amorphous In-Ga-Zn oxide (In:Ga:Zn = 2:2:1), O atom (bonded to 2 In and 1 Zn; 3.84 Å from the defect) at interstitial H (charge -1; as a hydroxyl; nearest metals Zn at 2.4 Å, Zn at 2.5 Å, In at 2.8 Å, In at 2.9 Å and In at 2.9 Å) / r2SCAN meta-GGA (remark: such values missed their lab check; a learned potential made the glass; metals trap two of the electrons, and in HSE06 such forms are almost never as stable as charge +1; includes a lasting rearrangement of the glass) / ¹⁷O C_Q -3.83 MHz / electric-field-gradient (EFG) asymmetry η 0.78